Computed values

CH3CH2C(O)CHCHCHCH* + O* → CH3CHC(O)CHCHCHCH* + OH* on Ni(111); harmonic transition-state theory on rev-vdW-DF2 (remark: this method missed its lab check on barriers; close to its periodic image, so may depend on the cell's size; the barrier may be too low, as DFT didn't follow the whole path); log10 of the backward rate constant in s⁻¹ (300 °C, per site at unit coverages) 7.0
transition state of the gas-phase reaction Al(CH3CH(CH3)O)(CH3)2 + SiH(OSiH3)3 → Al(Si(OSiH3)3)(CH3)2 + CH3CH(CH3)OH, singlet path, step 2 of 2; second reactant: a molecular model of a hydride; surface modeled: silica; ωB97X-D3(BJ) (remark: another of the model's groups binds in the highest saddle, which may lie too low); H-O distance (bond that the reaction forms) 0.99 Å; H-O Mayer bond order (bond that the reaction forms) 0.83
clean Ir(111) surface, Cl atom (in Cl3Ge; bonded to Ge, and to Ir of the surface; one of 2 alike) of reacted GeCl4 (split into Cl3Ge (on Ir) and Cl (on Ir)), surface coverage 0.98 nm⁻²; r2SCAN ΔSCF on r2SCAN+rVV10 geometries (remark: its lab check passed, but had no case like this; other products may be lower); core-level Cl 2p3/2 binding energy (from the Fermi level, calibrated to one measured line) 198.57 eV
Si-O bond-breaking step in wet etching of Al silicate by aqueous HF (cluster model Si(OH)3-OAl(OH)2(H2O)), 1 M etchant, 3 more waters treated explicitly, associative channel; ωB97M-V/C-PCM//B3LYP-D4 (remark: this method missed its lab check; includes the metal's uptake of water; the metal may hold too few waters; forms with a further bridge, which can be much lower, were left out); Gibbs energy of the reactant complex relative to the separated reactants (25 °C) -20.3 kJ/mol; Gibbs energy of the first transition state relative to the separated reactants (Si-F forms and 2 H transfers, 25 °C) 49.4 kJ/mol; Gibbs energy of the first intermediate relative to the separated reactants (adduct, 25 °C) 40.5 kJ/mol; Gibbs energy of the second intermediate relative to the separated reactants (adduct, 25 °C) 9.2 kJ/mol; Gibbs energy of the third transition state relative to the separated reactants (H transfer, 25 °C) 26.0 kJ/mol; Gibbs energy of the third intermediate relative to the separated reactants (adduct, 25 °C) 17.4 kJ/mol